{"formula": "W", "sg": "Im-3m", "case": "-1.5% biaxial strain in the (001) plane", "xc": "WC", "calculated Eg [eV]": 0.0, "expt.": "unstrained W (Im-3m): band gap = 0 eV (a metal, no gap)"}
{"formula": "orthorhombic Ni5PdFeMn", "sg": "Amm2", "case": "-1.2% axial strain in the [010] direction", "xc": "DFT-PBE", "calculated Eg [eV]": 0.0}
{"formula": "tetragonal NiFeO2", "sg": "P4/mmm", "xc": "DFT-PBE", "calculated Eg [eV]": 0.0}
{"formula": "monoclinic ZnMg2O3", "sg": "C2/m", "xc": "DFT-PBE", "calculated Eg [eV]": 2.7}